DFT (LDA) gives In2PSb in I-42d, No. 122 a V/N of 28.9 Å³/atom.
r²SCAN+rVV10 gives GeBi4Te7 in P-3m1, No. 164 a lowest zone-centre optic mode frequency (negative when imaginary) of 11.55 cm-1.